formula, symmetry, method, result
Hf2Ti4Sn3N3, C2/c, r2SCAN meta-GGA, "electrons per atom (filled shells, Sn 5p) 2.8; band centre from the Fermi level (filled shells, Sn 5p) -3.91 eV; electrons per atom (filled shells, N 2p) 4.1; band centre from the Fermi level (filled shells, N 2p) -5.78 eV"
Ho₃Pd₄Ge₄, Immm, r2SCAN meta-GGA, "electrons per atom (filled shells, Ho 5d) 2.1; band centre from the Fermi level (filled shells, Ho 5d) -2.74 eV; electrons per atom (filled shells, Pd 4d) 9.2; band centre from the Fermi level (filled shells, Pd 4d) -3.59 eV; electrons per atom (filled shells, Ge 4s) 1.3; band centre from the Fermi level (filled shells, Ge 4s) -9.05 eV"
FeCo₅, Cmmm, r2SCAN meta-GGA, "electrons per atom (filled shells, Fe 3d) 6.7; band centre from the Fermi level (filled shells, Fe 3d) -3.39 eV; electrons per atom (filled shells, Co 3d) 7.7; band centre from the Fermi level (filled shells, Co 3d) -3.21 eV"
Ti₃ZnCN, P3̄m1, r2SCAN meta-GGA, "electrons per atom (filled shells, N 2p) 4.2; band centre from the Fermi level (filled shells, N 2p) -5.64 eV"
NiFe₃Sb₂(PO₄)₆, R3, r2SCAN+U, "electrons per atom (filled shells, Ni 3d) 8.2; band centre from the valence band top (filled shells, Ni 3d) -2.39 eV; electrons per atom (filled shells, Fe 3d) 5.6; band centre from the valence band top (filled shells, Fe 3d) -6.21 eV; electrons per atom (filled shells, Sb 5s) 1.7; band centre from the valence band top (filled shells, Sb 5s) -6.50 eV"
AuGa, Pnma, r2SCAN meta-GGA, "electrons per atom (filled shells, Au 5d) 9.5; band centre from the Fermi level (filled shells, Au 5d) -5.49 eV; electrons per atom (filled shells, Ga 4s) 1.3; band centre from the Fermi level (filled shells, Ga 4s) -6.59 eV; electrons per atom (filled shells, Ga 4p) 2.2; band centre from the Fermi level (filled shells, Ga 4p) -4.29 eV"
CaGdPd₄In₂, P6̄m2, r2SCAN meta-GGA, "electrons per atom (filled shells, Gd 5d) 2.0; band centre from the Fermi level (filled shells, Gd 5d) -2.62 eV; electrons per atom (filled shells, Gd 4f) 7.1; band centre from the Fermi level (filled shells, Gd 4f) -5.46 eV; electrons per atom (filled shells, Pd 4d) 9.4; band centre from the Fermi level (filled shells, Pd 4d) -3.05 eV"
Y₂RuGaC, P4/mmm, r2SCAN meta-GGA, "electrons per atom (filled shells, Ga 4p) 2.3; band centre from the Fermi level (filled shells, Ga 4p) -2.07 eV; electrons per atom (filled shells, C 2p) 3.2; band centre from the Fermi level (filled shells, C 2p) -3.74 eV"
BaCaPd₄In₂, P6̄m2, r2SCAN meta-GGA, "electrons per atom (filled shells, Ba 5p) 6.0; band centre from the Fermi level (filled shells, Ba 5p) -13.82 eV; electrons per atom (filled shells, Pd 4d) 9.5; band centre from the Fermi level (filled shells, Pd 4d) -2.87 eV; electrons per atom (filled shells, In 5s) 1.4; band centre from the Fermi level (filled shells, In 5s) -5.83 eV"
Ba₂In₂Ge, C2/m, r2SCAN meta-GGA, "electrons per atom (filled shells, Ba 5p) 6.0; band centre from the Fermi level (filled shells, Ba 5p) -14.11 eV; electrons per atom (filled shells, In 5s) 1.4; band centre from the Fermi level (filled shells, In 5s) -5.37 eV; electrons per atom (filled shells, In 5p) 2.5; band centre from the Fermi level (filled shells, In 5p) -1.93 eV"
La₂MnScS₆, P2₁/c, r2SCAN meta-GGA, "electrons per atom (filled shells, La 5d) 1.7; electrons per atom (filled shells, La 4f) 0.2; band centre from the valence band top (filled shells, La 4f) -1.76 eV; electrons per atom (filled shells, Mn 3d) 5.3; band centre from the valence band top (filled shells, Mn 3d) -3.31 eV; electrons per atom (filled shells, Sc 3d) 1.6"
Ba₃Bi₂RuO₉, P1̄, r2SCAN meta-GGA, "electrons per atom (filled shells, Ru 4d) 5.6; band centre from the valence band top (filled shells, Ru 4d) -4.25 eV; electrons per atom (filled shells, O 2p) 5.1; band centre from the valence band top (filled shells, O 2p) -2.88 eV"
Ca₃Mn₂Cu₂Sb₄, P3̄m1, r2SCAN meta-GGA, "electrons per atom (filled shells, Mn 3d) 5.4; band centre from the Fermi level (filled shells, Mn 3d) -4.07 eV; electrons per atom (filled shells, Cu 3d) 9.8; band centre from the Fermi level (filled shells, Cu 3d) -3.42 eV; electrons per atom (filled shells, Sb 5s) 1.7; band centre from the Fermi level (filled shells, Sb 5s) -10.12 eV"
KCuRhBr₆, C2, r2SCAN+U+rVV10, "electrons per atom (filled shells, K 3p) 6.0; band centre from the valence band top (filled shells, K 3p) -12.71 eV; electrons per atom (filled shells, Cu 3d) 9.5; band centre from the valence band top (filled shells, Cu 3d) -3.59 eV; electrons per atom (filled shells, Rh 4d) 7.8; band centre from the valence band top (filled shells, Rh 4d) -2.05 eV"
Ag₆AuGa, P4/mmm, r2SCAN meta-GGA, "electrons per atom (filled shells, Ag 4d) 9.8; band centre from the Fermi level (filled shells, Ag 4d) -4.92 eV; electrons per atom (filled shells, Au 5d) 9.8; band centre from the Fermi level (filled shells, Au 5d) -4.32 eV; electrons per atom (filled shells, Ga 4s) 1.5; band centre from the Fermi level (filled shells, Ga 4s) -6.37 eV"
Ni₂Bi₃Te, C2/m, r2SCAN meta-GGA, "electrons per atom (filled shells, Te 5s) 1.9; band centre from the Fermi level (filled shells, Te 5s) -11.83 eV; electrons per atom (filled shells, Te 5p) 4.2; band centre from the Fermi level (filled shells, Te 5p) -3.72 eV"
Mg3V2Si4O14, C2/c, r2SCAN+U, "electrons per atom (filled shells, V 3d) 3.1; band centre from the valence band top (filled shells, V 3d) -2.51 eV; electrons per atom (filled shells, Si 3p) 0.9; band centre from the valence band top (filled shells, Si 3p) -7.05 eV; electrons per atom (filled shells, O 2p) 5.2; band centre from the valence band top (filled shells, O 2p) -5.13 eV"
CrPt4CuGa2, P4/mmm, r2SCAN meta-GGA, "electrons per atom (filled shells, Ga 4s) 1.2; band centre from the Fermi level (filled shells, Ga 4s) -7.65 eV; electrons per atom (filled shells, Ga 4p) 2.4; band centre from the Fermi level (filled shells, Ga 4p) -4.63 eV"
Rb₃SmEr₂S₆, C2/m, r2SCAN+rVV10, "electrons per atom (filled shells, Rb 4p) 6.0; band centre from the valence band top (filled shells, Rb 4p) -10.14 eV; electrons per atom (filled shells, Sm 5d) 1.8; electrons per atom (filled shells, Er 5d) 1.8; electrons per atom (filled shells, S 3p) 4.9; band centre from the valence band top (filled shells, S 3p) -1.43 eV"
SrSnOTe, Pnma, r2SCAN+rVV10, "electrons per atom (filled shells, Te 5s) 1.8; band centre from the valence band top (filled shells, Te 5s) -11.26 eV; electrons per atom (filled shells, Te 5p) 4.7; band centre from the valence band top (filled shells, Te 5p) -2.55 eV"
NiRuZnSn, F-43m, r2SCAN meta-GGA, "electrons per atom (filled shells, Sn 5s) 1.3; band centre from the Fermi level (filled shells, Sn 5s) -8.99 eV; electrons per atom (filled shells, Sn 5p) 3.0; band centre from the Fermi level (filled shells, Sn 5p) -4.61 eV"
mercury(II) metavanadate (HgV₂O₆), Pbca, r2SCAN meta-GGA, "electrons per atom (filled shells, Hg 5d) 9.7; band centre from the valence band top (filled shells, Hg 5d) -4.84 eV; electrons per atom (filled shells, V 3d) 2.9; band centre from the valence band top (filled shells, V 3d) -3.40 eV; electrons per atom (filled shells, O 2p) 4.8; band centre from the valence band top (filled shells, O 2p) -2.58 eV"
Rh₄CuZn₃, I4/mmm, r2SCAN meta-GGA, "electrons per atom (filled shells, Rh 4d) 8.6; band centre from the Fermi level (filled shells, Rh 4d) -2.01 eV; electrons per atom (filled shells, Cu 3d) 9.7; band centre from the Fermi level (filled shells, Cu 3d) -2.59 eV; electrons per atom (filled shells, Zn 3d) 10; band centre from the Fermi level (filled shells, Zn 3d) -6.71 eV"
Na₂Y(CO₃)₂(OH), C2/c, r2SCAN+rVV10, "electrons per atom (filled shells, Y 4d) 1.2; band centre from the valence band top (filled shells, Y 4d) -3.51 eV; electrons per atom (filled shells, H 1s) 0.3; band centre from the valence band top (filled shells, H 1s) -5.27 eV; electrons per atom (filled shells, C 2p) 1.4; band centre from the valence band top (filled shells, C 2p) -5.96 eV"
glaserite-type thallous molybdate, P3̄m1, r2SCAN meta-GGA, "electrons per atom (filled shells, O 2p) 4.7; band centre from the valence band top (filled shells, O 2p) -2.33 eV"
SVPO (Ag₂VO₂(PO₄)), C2/m, r2SCAN meta-GGA, "electrons per atom (filled shells, O 2p) 4.9; band centre from the valence band top (filled shells, O 2p) -3.61 eV"
BaCaAu₂Sn₂, P3̄m1, r2SCAN meta-GGA, "electrons per atom (filled shells, Ba 5p) 6.0; band centre from the Fermi level (filled shells, Ba 5p) -13.93 eV; electrons per atom (filled shells, Au 5d) 9.7; band centre from the Fermi level (filled shells, Au 5d) -4.72 eV; electrons per atom (filled shells, Sn 5s) 1.7; band centre from the Fermi level (filled shells, Sn 5s) -7.38 eV"
C₂₈H₁₆Br₄N₄, P1̄, r2SCAN+rVV10, "electrons per atom (filled shells, Br 4p) 4.9; band centre from the valence band top (filled shells, Br 4p) -2.86 eV"
BaCuN, C2/c, r2SCAN meta-GGA, "electrons per atom (filled shells, Ba 5p) 6.0; band centre from the Fermi level (filled shells, Ba 5p) -13.25 eV; electrons per atom (filled shells, Cu 3d) 9.5; band centre from the Fermi level (filled shells, Cu 3d) -3.10 eV; electrons per atom (filled shells, N 2p) 4.6; band centre from the Fermi level (filled shells, N 2p) -2.77 eV"
PbAlIrO₆, P3̄1c, r2SCAN meta-GGA, "electrons per atom (filled shells, Ir 5d) 6.3; band centre from the Fermi level (filled shells, Ir 5d) -4.62 eV; electrons per atom (filled shells, O 2p) 4.9; band centre from the Fermi level (filled shells, O 2p) -4.07 eV"
Sc₆GaAs₂Se₃, C2/m, r2SCAN meta-GGA, "electrons per atom (filled shells, As 4s) 1.6; band centre from the Fermi level (filled shells, As 4s) -11.49 eV; electrons per atom (filled shells, As 4p) 4.1; band centre from the Fermi level (filled shells, As 4p) -3.33 eV; electrons per atom (filled shells, Se 4p) 4.8; band centre from the Fermi level (filled shells, Se 4p) -4.68 eV"
La2ThSe5, Pnma, r2SCAN+rVV10, "electrons per atom (filled shells, La 5d) 1.8; electrons per atom (filled shells, La 4f) 0.2; band centre from the valence band top (filled shells, La 4f) -1.54 eV; electrons per atom (filled shells, Th 6d) 2.3; electrons per atom (filled shells, Th 5f) 0.6; band centre from the valence band top (filled shells, Th 5f) -1.43 eV"